Calculated properties

According to r²SCAN molecular dynamics, the recoil ejection of Hf from the surface of amorphous HfO2 with 6.7 OH per nm², then modified (OH replaced by Cl: 1.7 per nm²) (kick along the outward normal to the Hf atom, which has 6 Hf-O and 1 Hf-Cl bonds to the surface and lies 3.57 Å below the highest atom, 1.19 nm² cell at 0 K, one trajectory after a recoil of 12.68 eV, the departing fragment being the kicked atoms with any ligands that hung on them, less any that have broken away) (remark: may be off, as the trajectory didn't conserve energy well; a learned potential made the glass) has a sum of the atomic-sphere magnetic moments of the departing fragment at 14.8 fs of 0.00 μ_B, a sum of the atomic-sphere magnetic moments of the departing fragment at 31.3 fs of 0.00 μ_B, a sum of the atomic-sphere magnetic moments of the departing fragment at 53.8 fs of 0.00 μ_B, a sum of the atomic-sphere magnetic moments of the departing fragment at 89.8 fs of 0.00 μ_B, a sum of the atomic-sphere magnetic moments of the departing fragment at 151.3 fs of 0.00 μ_B and a sum of the atomic-sphere magnetic moments of the departing fragment at 238.3 fs of 0.00 μ_B.